DFT results

- cubic In₂O₃ (100)/rhombohedral BaNiF₆ (101̄0) heterointerface: r2SCAN+rVV10 with HSE06 band edges ΔE_v (In₂O₃ relative to BaNiF₆) 2.51 eV, ΔE_c (In₂O₃ relative to BaNiF₆) 1.13 eV
- L-Mg₂NF (001)/cubic SrTiO₃ (100) heterointerface: r2SCAN+rVV10 with HSE06 band edges ΔE_v (Mg₂NF relative to SrTiO₃) 1.86 eV, ΔE_c (Mg₂NF relative to SrTiO₃) 2.19 eV
- hexagonal SrAs (101̄0)/tetragonal LaOCl (001) heterointerface: r2SCAN+rVV10 with HSE06 band edges ΔE_v (SrAs relative to LaOCl) 4.12 eV, ΔE_c (SrAs relative to LaOCl) -0.915 eV
- R-3m KErS2(0001) on Pmn21 Ag3PS4(100): r2SCAN+rVV10 with HSE06 band edges (remark: 4f levels left out) ΔE_v (KErS₂ relative to Ag₃PS₄) 0.772 eV, ΔE_c (KErS₂ relative to Ag₃PS₄) 1.67 eV
- Fd-3m Si(110) on P63/mmc YSF(10-10): r2SCAN+rVV10 with HSE06 band edges ΔE_v (Si relative to YSF) 2.27 eV, ΔE_c (Si relative to YSF) -0.147 eV
- cubic Rb₂PtCl₆ (110)/cubic Ge (110) heterointerface, lattice match 2: r2SCAN+rVV10 with HSE06 band edges ΔE_v (Rb₂PtCl₆ relative to Ge) -2.00 eV, ΔE_c (Rb₂PtCl₆ relative to Ge) 0.340 eV
- rhombohedral RbLuS₂ (0001)/tetragonal CuGaSe₂ (101) heterointerface: r2SCAN+rVV10 with HSE06 band edges ΔE_v (RbLuS₂ relative to CuGaSe₂) 1.38 eV, ΔE_c (RbLuS₂ relative to CuGaSe₂) 3.25 eV
- tetragonal AlInP₂ (100) [zincblende (110)]/tetragonal Ga₂AsP (100) [zincblende (110)] heterointerface: r2SCAN+rVV10 with HSE06 band edges ΔE_v (AlInP₂ relative to Ga₂AsP) -0.455 eV, ΔE_c (AlInP₂ relative to Ga₂AsP) -0.0282 eV
- P21 Te2O5(001) on P-3m1 Mg3Sb2(10-11): r2SCAN+rVV10 with HSE06 band edges ΔE_v (Te₂O₅ relative to Mg₃Sb₂) -3.32 eV, ΔE_c (Te₂O₅ relative to Mg₃Sb₂) -0.503 eV
- rock-salt MgO (100)/cubic BaF₂ (110) heterointerface: r2SCAN+rVV10 with HSE06 band edges ΔE_v (MgO relative to BaF₂) 3.58 eV, ΔE_c (MgO relative to BaF₂) 1.44 eV
- apatite Ca₅P₃O₁₂F (101̄1)/rhombohedral Al₂O₃ (011̄2) heterointerface, lattice match 2: r2SCAN+rVV10 with HSE06 band edges ΔE_v (Ca₅P₃O₁₂F relative to Al₂O₃) -0.557 eV, ΔE_c (Ca₅P₃O₁₂F relative to Al₂O₃) -1.21 eV
- cubic KBr (100)/hexagonal CdS (101̄0) heterointerface: r2SCAN+rVV10 with HSE06 band edges ΔE_v (KBr relative to CdS) -1.29 eV, ΔE_c (KBr relative to CdS) 2.04 eV